Calculated properties

With BLYP, we obtain for Pb substituting for Al in Zr6AlC4 (P21/m) (1 in 4) (remark: doubtful: it includes the strain energy of another functional's geometry) a substitution energy of 0.76 eV.
Calculations on AlInGa2As4 (P-42m) with HSE06@PBE yield a computed band gap of 1.16 eV.
With HSE06, we obtain for a tungsten-for-niobium substitution (WNb) (next to 3 C and 3 N) in hexagonal Nb2TaCN2 (P-6m2) (1 in 16) a density of states within about 0.4 eV of the Fermi level of 0.252 states/eV per atom.
With MACE-MPA-0 (machine-learned potential), we obtain for triclinic AlTa2HfC4 (P1) a volume of 11.3 Å³/atom.
With r2SCANh, we obtain for a manganese-for-silver substitution (MnAg) in orthorhombic AgK2As (Cmcm) (25% Mn) a computed gap between filled and empty levels of 0.764 eV, a net spin moment of the cell of 4 μB and a largest spin moment on one atom of 3.985 μB.
Calculations on rhombohedral GaInF6 (R-3) with HISS yield an electron effective mass of 0.52 m_e.
Calculations on a neutral hydrogen interstitial (H_i) in trigonal Zn3HgCd2Se6 (P3m1) (36-atom cell) with EV93 (remark: doubtful: the moment doesn't fit the electron count, so bands are partly filled on this k-mesh) yield a net spin moment of the cell of 0.805 μB and a largest spin moment on one atom of 0.125 μB.
With r²SCAN, we obtain for a neutral O vacancy (next to 1 Au and 2 Mn) in MnAuO3 (P21/m) (30-atom cell, from the pure elements) (remark: not the ground state) a formation energy of 2.70 eV.
Calculations on the (100) facet of tetragonal NiPt4Fe4 (I4/mmm) (8.1 Å film) with HISS yield a density of states within about 0.2 eV of the Fermi level of 0.243 states/eV per atom, a spin polarisation near the Fermi level of 10.68 % and a largest spin moment on one atom of 3.463 μB.
With r2SCAN+rVV10+SOC, we obtain for a neutral platinum monovacancy (VPt) (site 2 of 2) in hexagonal Ni12Pt2Si7 (P-6) (42-atom cell, from the pure elements) (remark: doubtful: it includes the strain energy of another functional's geometry) a formation energy of 1.20 eV.
With HSE06, we obtain for P substituting for Te (next to 5 La and 1 Te) in La3NTe3 (C2/m) (16.7% P) a computed widest gap near the Fermi level of 0.971 eV, a computed gap between filled and empty levels of 0.971 eV, a net spin moment of the cell of 1 μB and a largest spin moment on one atom of 0.378 μB.
Calculations on a cadmium-for-thallium substitution (CdTl) in orthorhombic TlLi2 (Cmcm) (1 in 12) with PBEsol yield a substitution energy of 0.18 eV.